We ran LAK on the Ca-Mg-Pd compound CaMgPd [Pnma, #62] (r2SCAN-relaxed structure, b < a < c) and found that its product ρλ of resistivity and mean free path (constant mean free path, along a) is 16.1 ×10⁻¹⁶ Ω m², its product ρλ of resistivity and mean free path (constant mean free path, along b) is 14.2 ×10⁻¹⁶ Ω m², its product ρλ of resistivity and mean free path (constant mean free path, along c) is 18.3 ×10⁻¹⁶ Ω m² and its product ρλ of resistivity and mean free path (constant mean free path, from the conductivity's mean over directions) is 16.0 ×10⁻¹⁶ Ω m².

We ran hybrid DFT (HSE06) on the zirconium nickel phosphide ZrNi₄P₂ [P4₂/mnm, #136] (at the r2SCAN equilibrium geometry) and found that its product ρλ of resistivity and mean free path (constant mean free path, along a) is 11.7 ×10⁻¹⁶ Ω m², its product ρλ of resistivity and mean free path (constant mean free path, along c) is 11.8 ×10⁻¹⁶ Ω m² and its product ρλ of resistivity and mean free path (constant mean free path, from the conductivity's mean over directions) is 11.7 ×10⁻¹⁶ Ω m².

We ran DFT (PBEsol) on LuB₂C [Pbam, #55] (r²SCAN geometry, c < a < b setting) and found that its product ρλ of resistivity and mean free path (constant mean free path, along a) is 17.8 ×10⁻¹⁶ Ω m², its product ρλ of resistivity and mean free path (constant mean free path, along b) is 30.7 ×10⁻¹⁶ Ω m², its product ρλ of resistivity and mean free path (constant mean free path, along c) is 13.2 ×10⁻¹⁶ Ω m² and its product ρλ of resistivity and mean free path (constant mean free path, from the conductivity's mean over directions) is 18.2 ×10⁻¹⁶ Ω m².

We ran LAK on the rhodium boride Rh₇B₃ [P6₃mc, #186] (at the r2SCAN equilibrium geometry) and found that its product ρλ of resistivity and mean free path (constant mean free path, along a) is 13.9 ×10⁻¹⁶ Ω m², its product ρλ of resistivity and mean free path (constant mean free path, along c) is 15.9 ×10⁻¹⁶ Ω m² and its product ρλ of resistivity and mean free path (constant mean free path, from the conductivity's mean over directions) is 14.5 ×10⁻¹⁶ Ω m².

When rock-salt ZrP is calculated with DFT (PBEsol) (remark: not checked against measurements), the product ρλ of resistivity and mean free path (constant mean free path) is 9.44 ×10⁻¹⁶ Ω m².

We ran r²SCAN with spin–orbit coupling on SnMo6Se8 [R-3] (r2SCAN structure) and found that its product ρλ of resistivity and mean free path (constant mean free path, along a) is 76.3 ×10⁻¹⁶ Ω m², its product ρλ of resistivity and mean free path (constant mean free path, along c) is 51.3 ×10⁻¹⁶ Ω m² and its product ρλ of resistivity and mean free path (constant mean free path, from the conductivity's mean over directions) is 65.6 ×10⁻¹⁶ Ω m².